Computed values

calcium chloride (CaCl2) in Pa-3, (1 0 0) surface by r2SCAN+rVV10 (remark: perhaps lowered by a distortion) => specific surface energy 0.41 J m-2
LaCo2Al3 in P6/mmm, (11-20) surface by r2SCAN meta-GGA => specific surface energy 1.47 J m-2